DFT results

DFT-r2SCAN predicts that the (001) surface of CaIn2Ir4Ge4 (I-42m) (13.1 Å film) has a surface energy of 1.8 J/m².
PET-OMAD-S (machine-learned potential) predicts that the (101) surface of Nb5WMo4 (P4/mmm) (6.3 Å film) has a surface energy of 3.2 J/m².
DFT-r2SCAN gives the (10-11) surface of AlB2-type ZrB2 (P6/mmm) (8.6 Å film) a surface energy of 2.9 J/m².
r²SCAN+SOC gives TiNb$_2$Ru$_3$ (10$\bar{1}$0) (#164) (film 7.6 angstroms in thickness) a surface energy of 2.4 J/m².
DFT-r2SCAN predicts that TiNiCuAl (110) (#216) (film 4.2 angstroms in thickness) has a surface energy of 2.0 J/m².
DFT-r2SCAN predicts that BaAg$_2$Bi$_2$ (100) (#129) (film 4.9 angstroms in thickness) has a surface energy of 0.5 J/m².
DFT-PBEsol predicts that BaRu$_2$Ge$_2$ (100) (#70) (film 9.5 angstroms in thickness) has a surface energy of 1.4 J/m².
PBEsol+D3(BJ) predicts that Hg$_2$ZnSe$_3$ (11$\bar{2}$0) (#156) (film 4.2 angstroms in thickness) (remark: doubtful: it includes the strain energy of another functional's geometry) has a surface energy of 0.5 J/m².
SevenNet-0 (machine-learned potential) gives Cu$_5$Sb (010) (#12) (film 7.5 angstroms in thickness) a surface energy of 1.0 J/m².
HSE12s+SOC gives the (001) surface of ScPtAl (Pnma) (15.0 Å film) (remark: doubtful: it includes the strain energy of another functional's geometry) a surface energy of 1.8 J/m².
vdW-DF2 predicts that Ac$_4$CoCl$_5$ (100) (#71) (film 4.0 angstroms in thickness) (remark: doubtful: it includes the strain energy of another functional's geometry) has a surface energy of 0.5 J/m².
PET-OMat-S (machine-learned potential) predicts that PdAuBi$_4$ (010) (#14) (film 6.8 angstroms in thickness) has a surface energy of 0.4 J/m².
rev-vdW-DF2 predicts that the (110) surface of PdAuIn2 (Fm-3m) (7.0 Å film) (remark: doubtful: it includes the strain energy of another functional's geometry) has a surface energy of 0.7 J/m².
PBEsol+D3(BJ) predicts that ordered GaP$_{0.2}$As$_{0.8}$ (100) (#44) (film 4.0 angstroms in thickness) (remark: doubtful: it includes the strain energy of another functional's geometry) has a surface energy of 0.9 J/m².
r²SCAN+SOC gives CaMgAu$_2$ (10$\bar{1}$0) (#166) (film 9.4 angstroms in thickness) (remark: doubtful: it includes the strain energy of another functional's geometry) a surface energy of 0.9 J/m².
HSE12 predicts that FeCo$_4$Ni (11$\bar{2}$0) (#156) (film 4.9 angstroms in thickness) (remark: doubtful: it includes the strain energy of another functional's geometry) has a surface energy of 1.1 J/m².
r²SCAN+rVV10 gives a (11$\bar{2}$0) slab of copper aluminum diselenide (CuAlSe$_2$) (#160) (film 9.9 angstroms in thickness) a surface energy of 0.4 J/m².
DFT-HSE06 gives VPdS$_2$ (11$\bar{2}$0) (#187) (film 9.2 angstroms in thickness) (remark: doubtful: it includes the strain energy of another functional's geometry) a surface energy of 1.1 J/m².
DFT-HSE06 predicts that Zr$_2$In (001) (#12) (film 6.9 angstroms in thickness) (remark: doubtful: it includes the strain energy of another functional's geometry) has a surface energy of 1.5 J/m².
DFT-HSE06 predicts that Np$_2$Rh$_2$In (100) (#127) (film 3.7 angstroms in thickness) (remark: doubtful: it includes the strain energy of another functional's geometry) has a surface energy of 1.0 J/m².
DFT-PBEsol predicts that the (010) surface of Sc3SiTe2 (C2/m) (18.0 Å film) has a surface energy of 1.5 J/m².
DFT-HSE06 gives the (110) surface of Mg3La4Sc (P4/mmm) (5.5 Å film) (remark: doubtful: it includes the strain energy of another functional's geometry) a surface energy of 0.8 J/m².
MACE-MPA-0 (machine-learned potential) gives Sr$_2$Rh$_3$Sb$_4$ (001) (#69) (film 13.3 angstroms in thickness) a surface energy of 0.2 J/m².
DFT-HSE06 predicts that Ca$_2$Pd$_2$Ge (100) (#15) (film 9.4 angstroms in thickness) (remark: doubtful: it includes the strain energy of another functional's geometry) has a surface energy of 0.9 J/m².
DFT-r2SCAN gives Pd$_4$As (001) (#114) (film 8.5 angstroms in thickness) a surface energy of 1.5 J/m².
DFT-PBEsol predicts that the (110) surface of VPt8 (I4/mmm) (17.6 Å film) has a surface energy of 2.1 J/m².
DFT-HSE06 predicts that Au$_8$AgIn$_2$ (001) (#71) (film 17.7 angstroms in thickness) (remark: doubtful: it includes the strain energy of another functional's geometry) has a surface energy of 0.8 J/m².
SevenNet-l3i5 (machine-learned potential) predicts that the (10-10) surface of FeGa2Al6 (P-62m) (6.1 Å film) has a surface energy of 0.7 J/m².
DFT-r2SCAN gives MgPtNiAl (110) (#216) (film 17.0 angstroms in thickness) a surface energy of 1.4 J/m².
r²SCAN+D3(BJ)-ATM predicts that the (100) surface of InGa3Al2As6 (C2) (6.1 Å film) (remark: doubtful: it includes the strain energy of another functional's geometry) has a surface energy of 0.9 J/m².
optB88-vdW predicts that TaGa$_2$Al (100) (#139) (film 15.2 angstroms in thickness) (remark: doubtful: it includes the strain energy of another functional's geometry) has a surface energy of 1.6 J/m².
EAM (force field) gives Ta$_2$WCu (110) (#123) (film 11.5 angstroms in thickness) a surface energy of 2.2 J/m².